{"formula": "Bi2O5Sr2", "sg": "Pnma", "case": "germanium substituting for bismuth (GeBi) (site 1 of 2), 1 of 8 replaced", "xc": "PBEsol", "calculated gap between filled and empty levels [eV]": 0.171}
{"formula": "Cd7SSe2Te4", "sg": "Cm", "xc": "LDA", "calculated gap between filled and empty levels [eV]": 0.198}
{"formula": "chalcopyrite AgGaSe2", "case": "chlorine substituting for selenium (ClSe), 1 of 16 replaced", "xc": "LDA", "calculated gap between filled and empty levels [eV]": 0.000}
{"formula": "Ga5InS6", "sg": "P3m1", "case": "cadmium substituting for indium (CdIn), 1 of 4 replaced", "xc": "HSE06+D3(BJ)", "remark": "doubtful: the k-mesh, or the interpolation on it, may be too coarse", "calculated gap between filled and empty levels [eV]": 0.044}
{"formula": "BiBr6CsLi2", "sg": "R-3", "case": "titanium substituting for bismuth (TiBi), 1 of 4 replaced", "xc": "HSE06", "calculated gap between filled and empty levels [eV]": 2.791, "net spin moment of the cell [μB]": 1, "largest spin moment on one atom [μB]": 0.909}
{"formula": "breathing pyrochlore Cr4CuGaS8", "case": "neutral interstitial copper (Cu(i)), supercell of 28 atoms", "xc": "r2SCAN+rVV10", "remark": "not the ground state; doubtful: the moment doesn't fit the electron count, so bands are partly filled on this k-mesh", "calculated gap between filled and empty levels [eV]": 0.000}
{"formula": "Pb7Se4Te3", "sg": "Immm", "case": "neutral tellurium vacancy (VTe) (site 1 of 2), supercell of 28 atoms", "xc": "DD-PBE0", "calculated gap between filled and empty levels [eV]": 0.136}
{"formula": "stannite CdCu2Se4Sn", "case": "nickel substituting for copper (NiCu), 1 of 8 replaced", "xc": "r2SCAN+rVV10", "calculated gap between filled and empty levels [eV]": 0.000}
{"formula": "MgO6V2Zr", "sg": "R3", "case": "titanium substituting for vanadium (Ti(V)) (site 1 of 2), 1 of 8 replaced", "xc": "HSE06", "calculated gap between filled and empty levels [eV]": 1.490, "net spin moment of the cell [μB]": 15, "largest spin moment on one atom [μB]": 2.255}
{"formula": "CdHg4Te7Zn2", "sg": "Imm2", "xc": "r²SCAN", "calculated gap between filled and empty levels [eV]": 0.184}
{"formula": "Ga4Al6P5Sb5", "sg": "P1", "case": "neutral Al vacancy (site 4 of 6), 40-atom cell", "xc": "r²SCAN", "calculated gap between filled and empty levels [eV]": 0.000}
{"formula": "Mo4S2Se3Te3", "sg": "P1", "case": "chlorine substituting for tellurium (ClTe) (site 3 of 3), 1 of 6 replaced", "xc": "HSE06+D3(BJ)", "remark": "doubtful: a missing or small moment may come from starting with too little spin, or none", "calculated gap between filled and empty levels [eV]": 0.000}
{"formula": "chalcopyrite As2SnZn", "sg": "I-42d", "case": "bismuth substituting for tin (BiSn), 1 of 8 replaced", "xc": "HSE06", "calculated gap between filled and empty levels [eV]": 0.000}
{"formula": "Ag2HgS2SnTe2", "sg": "C2", "case": "bismuth substituting for sulfur (BiS), 1 of 8 replaced", "xc": "r2SCAN+D3(BJ)", "calculated gap between filled and empty levels [eV]": 0.000}
{"formula": "ordered Mg0.625Zn0.375O", "sg": "I4/mmm", "case": "copper substituting for magnesium (CuMg) (site 2 of 2), 1 of 10 replaced", "xc": "HSE06", "calculated gap between filled and empty levels [eV]": 3.063, "net spin moment of the cell [μB]": 1, "largest spin moment on one atom [μB]": 0.745}
{"formula": "Hg4Se2Te5Zn3", "sg": "Cm", "case": "indium substituting for mercury (InHg) (site 3 of 4), 1 of 12 replaced", "xc": "optB88-vdW", "calculated gap between filled and empty levels [eV]": 0.000}
{"formula": "InGa2N2As", "sg": "P3m1", "case": "neutral Ga vacancy (next to 4 As), 48-atom cell", "xc": "HSE06", "calculated gap between filled and empty levels [eV]": 0.000}
{"formula": "AtLaNiO6", "sg": "P312", "xc": "HSE06", "calculated gap between filled and empty levels [eV]": 1.292}
{"formula": "Ag3CuF8", "sg": "R-3m", "xc": "PBEsol", "remark": "doubtful: the k-points may have missed a band edge, or a crossing of bands", "calculated gap between filled and empty levels [eV]": 0.000}
{"formula": "AsAuO3", "sg": "C2/m", "case": "neutral fluorine interstitial (F(i)), supercell of 30 atoms", "xc": "r2SCAN+D3(BJ)", "calculated gap between filled and empty levels [eV]": 0.000}
{"formula": "MgGeAs2", "sg": "I-42d", "case": "Nb substituting for Mg, 1 in 10", "xc": "HSE06", "calculated gap between filled and empty levels [eV]": 0.515, "net spin moment of the cell [μB]": 1, "largest spin moment on one atom [μB]": 0.645}
{"formula": "Ba2BiTaO6", "sg": "R-3", "case": "Re substituting for Ta, 1 in 4", "xc": "MN15", "calculated gap between filled and empty levels [eV]": 3.673, "net spin moment of the cell [μB]": 2, "largest spin moment on one atom [μB]": 1.718}
{"formula": "As6Ga7P", "sg": "Cm", "case": "neutral gallium vacancy (VGa) (site 6 of 7), supercell of 42 atoms", "xc": "HSE06", "calculated gap between filled and empty levels [eV]": 0.000}
{"formula": "HfSn4S2Se8", "sg": "P3m1", "case": "P substituting for S (site 2 of 2), 25% P", "xc": "r2SCAN+D3(BJ)", "remark": "doubtful: the cells may differ in a second way, such as a distortion that only some of them made, so their differences needn't come from the stated change", "calculated gap between filled and empty levels [eV]": 0.000}
{"formula": "CdS3TeZn3", "sg": "P3m1", "case": "neutral zinc vacancy (VZn) (site 3 of 6), supercell of 48 atoms", "xc": "PBEsol", "calculated gap between filled and empty levels [eV]": 0.000}
{"formula": "In4Ga3AlSb8", "sg": "Cm", "case": "Cd substituting for Ga (site 2 of 3), 1 in 6", "xc": "HSE06", "calculated gap between filled and empty levels [eV]": 0.000}
{"formula": "CdGaSbTe", "sg": "R3m", "xc": "WC", "calculated gap between filled and empty levels [eV]": 0.000}
{"formula": "ClFe2H3O3", "sg": "R-3m", "xc": "HSE06", "calculated gap between filled and empty levels [eV]": 3.053, "largest spin moment on one atom [μB]": 3.695}
{"formula": "P2S5", "sg": "C2/c", "case": "germanium substituting for phosphorus (GeP), 1 of 8 replaced", "xc": "r2SCAN0", "calculated gap between filled and empty levels [eV]": 2.002, "net spin moment of the cell [μB]": 1, "largest spin moment on one atom [μB]": 0.404}
{"formula": "Al4In2P3Sb3", "sg": "P3m1", "case": "silicon substituting for aluminum (SiAl) (site 2 of 4), x_Si = 6.25%", "xc": "LDA", "calculated gap between filled and empty levels [eV]": 0.000}
{"formula": "AlF6Ir", "sg": "R-3", "case": "ruthenium substituting for iridium (RuIr), 1 of 4 replaced", "xc": "HSE06", "calculated gap between filled and empty levels [eV]": 2.835, "net spin moment of the cell [μB]": 1, "largest spin moment on one atom [μB]": 0.743}
{"formula": "cubic BaSnO3", "sg": "Pm-3m", "case": "neutral Ba interstitial, 40-atom cell", "xc": "r2SCAN0", "calculated gap between filled and empty levels [eV]": 0.000}